{"formula": "ZnAuCuHf", "sg": "F-43m", "xc": "DFT-r2SCAN", "total DOS at the Fermi energy calculated with SOC [per eV per atom]": 0.35}
{"formula": "HfZnGe", "sg": "I4/mmm", "xc": "DFT-r2SCAN", "total DOS at the Fermi energy calculated with SOC [per eV per atom]": 0.34}
{"formula": "PtCoGe2", "sg": "Pmc21", "xc": "DFT-r2SCAN", "total DOS at the Fermi energy calculated with SOC [per eV per atom]": 0.17}
{"formula": "RuNb2Te4", "sg": "C2/m", "xc": "DFT-r2SCAN", "total DOS at the Fermi energy calculated with SOC [per eV per atom]": 0.39}